Calculations on the reaction Zr(cyclo[CCHCHCHCH])(Cp)* → Zr(Cp)* + cyclo[CCHCHCHCH]* on Al-terminated D023-ZrAl3(110) with harmonic transition-state theory on optB88-vdW//rev-vdW-DF2 (remark: the same calculation in rev-vdW-DF2 missed its lab check on barriers) yield a log10 of the backward rate constant in s⁻¹ (300 °C, per site at unit coverages) of 6.0.
With harmonic transition-state theory on RPBE//rev-vdW-DF2, we obtain for the reaction Mo((CH3)3CN)Cl2* → Mo((CH3)3CN)Cl* + Cl* on Mo(110) (remark: no saddle, as the path falls straight to the products) a log10 of the backward rate constant in s⁻¹ (300 °C, per site at unit coverages) of 6.3.
Calculations on the reaction H2* → 2 H* on Ir(211) precovered with 2.2 hfac per nm² (1.82 nm² cell, hfac: hexafluoroacetylacetonate) with harmonic transition-state theory on optB88-vdW//rev-vdW-DF2 (remark: the same calculation in rev-vdW-DF2 missed its lab check on clean surfaces' barriers; the saddle is mainly another motion than the bond's breaking) yield a log10 of the backward rate constant in s⁻¹ (300 °C, per site at unit coverages) of 7.1.
Calculations on the reaction SiH3OC(CH3)(CHC(CH3)(O))* → acac* + SiH3* on Ni/Si-terminated NiSi(010) (axes b < a < c) (acac: acetylacetonate) with harmonic transition-state theory on r2SCAN+rVV10//rev-vdW-DF2 (remark: the same calculation in rev-vdW-DF2 missed its lab check on barriers; a pose with a barely broken bond is lower) yield a log10 of the backward rate constant in s⁻¹ (300 °C, per site at unit coverages) of 1.4.
With harmonic transition-state theory on RPBE//rev-vdW-DF2, we obtain for SiH3SiH2* → SiH3* + SiH2* on the Si-terminated HfSi(210) surface (b < c < a) a log10 of the backward rate constant in s⁻¹ (300 °C, per site at unit coverages) of 8.2.
Calculations on the reaction AlH(CH3)2Cl* + NiCl* → AlH(CH3)Cl* + Ni(CH3)Cl* on Al-terminated NiAl(100) with harmonic transition-state theory on r2SCAN+rVV10//rev-vdW-DF2 (remark: the same calculation in rev-vdW-DF2 missed its lab check on barriers) yield a log10 of the backward rate constant in s⁻¹ (300 °C, per site at unit coverages) of 3.7.
Calculations on Mo(OH)Cl4* + H* → MoCl4* + H2O* on Si-terminated Mo5Si3(110) with harmonic transition-state theory on rev-vdW-DF2 (remark: this method missed its lab check on barriers; a bond is so stretched that an adsorbate may be little more than its pieces; the barrier may be far too high, as the path may not begin at the reactant's lowest pose; only an estimate, as no saddle converged; further bonds break past the saddle) yield a log10 of the backward rate constant in s⁻¹ (300 °C, per site at unit coverages) of 4.0.
Calculations on HCN* dissociation into CH* + N* on ScSi(010) (Sc/Si termination, c < a < b setting) with harmonic transition-state theory on r2SCAN+rVV10//rev-vdW-DF2 (remark: the same calculation in rev-vdW-DF2 missed its lab check on barriers; a lower minimum than the products' lies just after the saddle) yield a log10 of the backward rate constant in s⁻¹ (300 °C, per site at unit coverages) of 3.0.
Calculations on the reaction H2O* + O* → 2 OH* on Si-terminated NbSi2(10-12) precovered with 13.7 O per nm² (simulation cell of 1.53 nm² in the surface plane) with harmonic transition-state theory on optB88-vdW//rev-vdW-DF2 (remark: the same calculation in rev-vdW-DF2 missed its lab check on clean surfaces' barriers; the surface itself rearranges; the layer has a lower arrangement that the search missed; the layer rearranges into a higher form than its reference, and a lower one may exist; may include a further rebuilding of the surface; the barrier may be too low, as DFT didn't follow the whole path) yield a log10 of the backward rate constant in s⁻¹ (300 °C, per site at unit coverages) of -14.5.
Calculations on the reaction Hf(NH2)CpCl2* → Hf(NH2)CpCl* + Cl* on Hf/N-terminated HfN(100) with harmonic transition-state theory on r2SCAN+rVV10//rev-vdW-DF2 (remark: the same calculation in rev-vdW-DF2 missed its lab check on barriers; a lower minimum than the products' lies just after the saddle) yield a log10 of the backward rate constant in s⁻¹ (300 °C, per site at unit coverages) of 9.2.
With harmonic transition-state theory on r2SCAN+rVV10//rev-vdW-DF2, we obtain for the reaction Al(CH3CH(CH2)CH3)2(hfac)* → Al(CH3CH(CH2)CH3)(hfac)* + CH3CH(CH2)CH3* on Al/Cu-terminated θ-CuAl2(101) (hfac: hexafluoroacetylacetonate) (remark: the same calculation in rev-vdW-DF2 missed its lab check on barriers; the barrier may be far too high, as the top wasn't joined to the reactant; no saddle, as the path falls straight to the products; further bonds break past the saddle) a log10 of the backward rate constant in s⁻¹ (300 °C, per site at unit coverages) of 4.0 and a log10 of the reaction probability per collision from the gas (300 °C) of 0.0.
With harmonic transition-state theory on RPBE//rev-vdW-DF2, we obtain for the reaction N2* → 2 N* on Al/Cu-terminated η2-CuAl(001) (axes b < c < a) a log10 of the backward rate constant in s⁻¹ (300 °C, per site at unit coverages) of -6.6 and a log10 of the reaction probability per collision from the gas (300 °C) of -22.6.
Calculations on Si3H8* → SiH3SiH2* + SiH3* on tetragonal MoSi2(112) (Si-terminated) with 14.5 F/nm² preadsorbed (simulation cell of 1.24 nm² in the surface plane) with harmonic transition-state theory on optB88-vdW//rev-vdW-DF2 (remark: the same calculation in rev-vdW-DF2 missed its lab check on clean surfaces' barriers; the surface itself rearranges; the layer rearranges into a higher form than its reference, and a lower one may exist; an adsorbed state may be short-lived; the layer has a lower arrangement that the search missed; counts from the reactant's rearranged layer; may include a further rebuilding of the surface; no saddle, and the path may rise further) yield a log10 of the backward rate constant in s⁻¹ (300 °C, per site at unit coverages) of -1.1.
With harmonic transition-state theory on optB88-vdW//rev-vdW-DF2, we obtain for Al(CH3)3Cl(ads) → Al(CH3)2Cl(ads) + CH3(ads) on Ni(111) (remark: the same calculation in rev-vdW-DF2 missed its lab check on barriers; a bond is so stretched that an adsorbate may be little more than its pieces; a pose with a barely broken bond is lower; only an estimate, as no saddle converged) a log10 of the backward rate constant in s⁻¹ (300 °C, per site at unit coverages) of 8.1.
With harmonic transition-state theory on optB88-vdW//rev-vdW-DF2, we obtain for Ru(C2H5)(CO)2(ads) → Ru(CO)2(ads) + C2H5(ads) on Ru(0001) (remark: the same calculation in rev-vdW-DF2 missed its lab check on barriers; a ligand is bound by another atom than usual) a log10 of the backward rate constant in s⁻¹ (300 °C, per site at unit coverages) of 8.1.
With harmonic transition-state theory on rev-vdW-DF2, we obtain for the reaction Co(CH3C(CH2)CH3)(tmeda)Cl* → Co(tmeda)Cl* + CH3C(CH2)CH3* on Al/Co-terminated CoAl(110) (tmeda: tetramethylethylenediamine) (remark: this method missed its lab check on barriers) a log10 of the backward rate constant in s⁻¹ (300 °C, per site at unit coverages) of -1.0.
With harmonic transition-state theory on RPBE//rev-vdW-DF2, we obtain for cleavage of CH4* into CH3* and H* on CoSi(100) with Co/Si termination and 6.8 preadsorbed CH3 per nm² (simulation cell of 1.17 nm² in the surface plane) (remark: the layer rearranges into a higher form than its reference, and a lower one may exist) a log10 of the backward rate constant in s⁻¹ (300 °C, per site at unit coverages) of 11.4.
With harmonic transition-state theory on optB88-vdW//rev-vdW-DF2, we obtain for the decomposition of adsorbed Mo(CO)5 to adsorbed Mo(CO)4 and CO over the Mo/N-terminated (001) surface of β-Mo2N (remark: the same calculation in rev-vdW-DF2 missed its lab check on barriers; a bond is so stretched that an adsorbate may be little more than its pieces; a ligand is bound by another atom than usual; only an estimate, as no saddle converged) a log10 of the backward rate constant in s⁻¹ (300 °C, per site at unit coverages) of 11.9.
With harmonic transition-state theory on optB88-vdW//rev-vdW-DF2, we obtain for the decomposition of surface-bound Al(CH3)2F to surface-bound Al(CH3)2 and fluorine adatom on Rh(100) (remark: the same calculation in rev-vdW-DF2 missed its lab check on barriers; only an estimate, as no saddle converged; a reactant or product has no intact minimum) a log10 of the backward rate constant in s⁻¹ (300 °C, per site at unit coverages) of 10.4.
Calculations on hydrogen transfer to the surface (N(CH3)2* → CH3NCH2* + H*) on Al-terminated Al3Ta(110) with an initial Al adatom density of 17.2 nm⁻² (simulation cell of 1.4 nm² in the surface plane) with harmonic transition-state theory on optB88-vdW//rev-vdW-DF2 (remark: the same calculation in rev-vdW-DF2 missed its lab check on clean surfaces' barriers; the surface itself rearranges; the barrier may be too high, as the path starts above the reactants' lowest state; the saddle has no imaginary mode on a rigid slab) yield a log10 of the backward rate constant in s⁻¹ (300 °C, per site at unit coverages) of 5.1.
Calculations on the reaction WOF4* + Si* → WOF3* + SiF* on Si-terminated tetragonal WSi2(112) precovered with 12.9 O per nm² (simulation cell of 1.24 nm² in the surface plane) with harmonic transition-state theory on rev-vdW-DF2 (remark: this method missed its lab check on clean surfaces' barriers; the surface itself rearranges; the layer rearranges into a higher form than its reference, and a lower one may exist; the barrier may be too high, as the path starts above the reactants' lowest state; may include a further rebuilding of the surface) yield a log10 of the backward rate constant in s⁻¹ (300 °C, per site at unit coverages) of -11.0.
With harmonic transition-state theory on optB88-vdW//rev-vdW-DF2, we obtain for the elementary step SiH2F2* → SiH2F* + F* at the Co/Si-terminated (110) surface of CoSi2 (remark: the same calculation in rev-vdW-DF2 missed its lab check on barriers; a lower path, on which other bonds change too, may exist; it probably has a faster way to split; a reactant or product has no intact minimum) a log10 of the backward rate constant in s⁻¹ (300 °C, per site at unit coverages) of 0.6.
Calculations on the reaction AlCpI2* → AlI2* + (Cp)* on Al-terminated Ni2Al3(10-11) with harmonic transition-state theory on r2SCAN+rVV10//rev-vdW-DF2 (remark: the same calculation in rev-vdW-DF2 missed its lab check on barriers) yield a log10 of the backward rate constant in s⁻¹ (300 °C, per site at unit coverages) of 7.3 and a log10 of the reaction probability per collision from the gas (300 °C) of 0.0.
With harmonic transition-state theory on r2SCAN+rVV10//rev-vdW-DF2, we obtain for the reaction Ta(CO)2* → Ta(CO)* + CO* on N-terminated ε-TaN(10-11) (remark: the same calculation in rev-vdW-DF2 missed its lab check on barriers; a lower minimum than the products' lies just after the saddle) a log10 of the backward rate constant in s⁻¹ (300 °C, per site at unit coverages) of 12.4.